Simulation summary

In$_2$AsSb (space group P1, No. 1), substitutional Ga impurity at the In site (site 2 of 4), substitution level 1/16 by PBEsol -> calculated energy gap between occupied and unoccupied states 0.000 eV
Mn$_2$FeAl$_3$ (space group P4/mmm, No. 123), substitutional Ga impurity at the Al site (13-fold site), substitution level 1/12 by PBEsol -> average DOS within approximately ±0.4 eV of the Fermi level 0.865 states/eV per atom, DOS spin polarization near E$_F$ -38.67 %, total magnetization of the cell 16.66 μ_B, maximum site-projected spin moment 2.049 μ_B
ZrI$_2$Cl (space group Ama2, No. 40), substitutional Ta impurity at the Zr site, substitution level 1/8 by HSE06+D3(BJ) (remark: doubtful) -> average DOS within approximately ±0.4 eV of the Fermi level 0.226 states/eV per atom
CdHg$_5$STe$_5$ (space group Cm, No. 8), neutral H interstitial defect, 36-atom supercell, elemental reference states by BEEF-vdW (remark: doubtful: it includes the strain energy of another functional's geometry) -> E$_f$ 0.86 eV
MgBePo$_2$ (space group P$\bar{4}$m2, No. 115) by PBEsol+SOC -> calculated band gap 0.26 eV
SnGeTe$_3$ (space group P$\bar{3}$1m, No. 162), neutral Te on the Sn site, 30-atom supercell, elemental reference states by r2SCAN+rVV10 -> E$_f$ 1.02 eV
Zn3S2Se (space group P63mc), neutral Se vacancy, 48-atom cell by HSE06 -> calculated largest energy gap near the Fermi level 1.998 eV, calculated energy gap between occupied and unoccupied states 1.998 eV
Hf$_2$VS$_4$Te$_2$, 2D slab by PBEsol -> work function Φ 5.28 eV